Calculated properties

compound, symmetry, system, functional, remark, result
monoclinic AlGaP2, "Cm, #8", "Cm ordered phase, 44% dissimilar pairs", r2SCAN meta-GGA, -, formation enthalpy -0.62 eV atom⁻¹
tetragonal bismuth, "I4_1/amd, #141", -, PBE+D3, -, density of states N(E) averaged over approximately EF ± 0.2 eV 0.526 states/eV per atom; average Fermi velocity 14.78 10⁵ m/s
monoclinic WTa3C2N2, "Cm, #8", -, PET-OMAD-S (machine-learned potential), without LO-TO splitting, highest optical phonon frequency at Γ 698 1/cm
Li2Ga, Cmcm, +0.5% biaxial strain in the (010) plane, SCAN, -, density of states N(E) averaged over approximately EF ± 0.2 eV 0.226 states/eV per atom